First-principles data

NaCaAsO4 (I-4) / SevenNet-l3i5 (machine-learned potential) / frequency of the lowest Γ-point optical mode (negative values denote imaginary frequencies): 112.2 cm-1
cubic AuBe$_{2}$ (Fd$\bar{3}$m), same cell size and shape as Be$_{2}$Cu / HSE06 / D(E) averaged from about 0.2 eV below to about 0.2 eV above E$_{F}$: 0.095 states/eV per atom